Q: What does HISS give for YIr (P6₃/mmc, #194) (on the lattice of LaIr) (remark: doubtful)?
A: The N(E) within ~0.2 eV of E_F is 0.426 states/eV per atom.

Q: What does LDA give for B20 manganese monosilicide (+2.25% biaxial strain in the (001) plane)?
A: The N(E) within ~0.2 eV of E_F is 0.783 states/eV per atom, the spin polarization ratio near the Fermi energy is 7.27 % and the maximum spin magnetic moment on a single atom is 1.943 Bohr magnetons.
In experiments on unstrained MnSi (cubic B20, P213), the ordered moment is 0.4 μB (for Mn, helimagnetic ordered state).

Q: What does LDA give for 1T-niobium diselenide (+5.4% shear strain between [11-20] and [0001])?
A: The N(E) within ~0.2 eV of E_F is 0.641 states/eV per atom and the average electron speed at the Fermi level is 4.333 10⁵ m/s.

Q: What does HSE06 give for RbPbTlBr₆ (P312, #149) (+1.5% biaxial strain in the (11-20) plane, other dimensions held)?
A: The calculated direct band gap is 2.491 eV.

Q: What does MS-B86bl give for Mg₅Ni (P4/mmm, #123)?
A: The N(E) within ~0.2 eV of E_F is 0.450 states/eV per atom.

Task: estimate the PBEsol+DMFT result for Fe3GaAl2 (P4/mmm) (-3.6% biaxial strain in the (001) plane).
Answer: maximum long-time d-shell magnetic moment in the paramagnetic phase 0.675 Bohr magnetons, maximum equal-time d-shell moment 1.769 Bohr magnetons and ratio of the quasiparticle effective mass to the band mass 1.822

Task: estimate the PBEsol result for In₂S₂Te (Immm, #71).
Answer: calculated energy band gap 0.00 eV

Task: estimate the PET-OMat-S (machine-learned potential) result for Ti₃SiC (Pm-3m, #221) (on the lattice of Ti3GaC) (remark: without LO-TO splitting).
Answer: highest phonon wavenumber at q = 0 (without LO–TO splitting) 672 1/cm